First-principles data

Formula, Case, Theory, Remark, VBM of the upper half of the slab vs. vacuum [eV], LUMO level of the upper half of the slab relative to vacuum [eV]
"AlN(10-10), starting from the clean surface, with 4.3 N per nm² each exchanged for 3 Br", 0.93 nm² cell, r2SCAN+rVV10, "a rebuilt layer, which a real surface needn't reach", -7.66, -3.86
restructured a-SiO2 with OH groups after adsorption of 1.4 HCl molecules per nm², 1.45 nm² cell, HSE06//r2SCAN+rVV10, "a rebuilt layer, which a real surface needn't reach; one patch of a glass that a learned potential made", -9.38, -2.01
"amorphous HfO2 with 6.7 OH per nm², after replacing 0.8 OH per nm² by Cl", 1.20 nm² cell, r2SCAN+rVV10, one patch of a glass that a learned potential made, -6.30, -1.84
rearranged F-containing amorphous Al2O3 after replacement of 3.6 O/nm² with 2 F each, 1.11 nm² cell, r2SCAN+rVV10, "a rebuilt layer, which a real surface needn't reach; one patch of a glass that a learned potential made", -9.21, -3.46
"reconstruction of the clean β-phase Si3N4 (0001) face, with 0.7 N removed per nm² and 3 F put in place of each", 1.50 nm² cell, r2SCAN+rVV10, "a rebuilt layer, which a real surface needn't reach", -6.66, -3.46
"hydroxylated rutile SnO2(110), with 4.7 terminal OH and 4.7 bridging OH per nm², after replacing 4.7 OH per nm² by Cl", 1.29 nm² cell, HSE06//r2SCAN+rVV10, sensitive to the slab's thickness, -7.67, -5.80
"initially bare Si0.5Ge0.5(100), with buckled dimers (p(2×2)), after adsorbing 1.6 Br per nm²", 1.23 nm² cell, HSE06//r2SCAN+rVV10, one random arrangement of the alloy; r2SCAN+rVV10 missed its lab check on level shifts, -5.67, -4.71
"HCl-adsorbed InP(110) (surface density 2.0 HCl nm⁻², no preadsorbed species)", 1.47 nm² cell, r2SCAN+rVV10, this method missed its lab check on level shifts, -6.17, -4.67
"a rearranged form of fluorinated wurtzite ZnO(10-10), with F, after replacing 4.5 O per nm² by 2 F each", 1.34 nm² cell, HSE06//r2SCAN+rVV10, "a rebuilt layer, which a real surface needn't reach", -8.46, -5.06
restructured a-InGaZnO4 with OH groups after adsorption of 5.2 HF molecules per nm², 1.16 nm² cell, r2SCAN+rVV10, "a rebuilt layer, which a real surface needn't reach; one patch of a glass that a learned potential made", -7.19, -4.93
"surface-hydroxylated hexagonal La2O3(0001) with a rearranged, OH-bearing structure, after replacement of 0.8 × 10¹⁴ OH/cm² with Cl", 1.20 nm² cell, HSE06//r2SCAN+rVV10, -, -5.55, -0.90
"initially bare anatase TiO2(101), after replacing 1.7 O per nm² by S", 1.16 nm² cell, HSE06//r2SCAN+rVV10, -, -7.24, -4.91